{"formula": "Cl6FeRbRu", "sg": "C2, no. 5", "xc": "HSE06", "calculated smallest direct band-gap energy E_g,dir [eV]": 1.05}